DFT results

* lanthanum silver oxysulfide (LaAgOS) (space group P4/nmm): r²SCAN+rVV10 ΔHf -2.25 eV atom⁻¹
* Zn₈Ge₈Te₇SeO₄₈ (space group P312): r²SCANh calculated energy gap 3.74 eV
* CuPt-ordered GaAlAs₂(101̄1) surface: r²SCAN+rVV10 (remark: may be polar) specific surface energy 1.14 J/m^2
* NaBa₄B₃N₆ (space group Im3̄m): G0W0 with spin-orbit coupling calculated energy gap 3.74 eV
* Sc₃TaRu₄(102) surface (space group I4/mmm): r²SCAN work function 3.52 eV
* Pr₃Cu₄Sn₄(121) surface (space group Immm), slab: large: RPBE hydrogen adsorption energy calculated with the RPBE functional -0.325 eV
* BaYCuFeO₅(102) surface (space group P4mm): r²SCAN (remark: may be polar) specific surface energy 1.08 J/m^2
* B11 TiAg (space group P4/nmm): r²SCAN {001} Wulff area fraction 33.5 %